Calculations on Cs1 Gd1 H8 N4 in Cc, no. 9 with r2SCAN yield a distance to the convex hull of 0.0 meV/atom, a cohesive energy (E_coh) of 3.63 eV/atom and a ρ of 3.30 g/cm^3.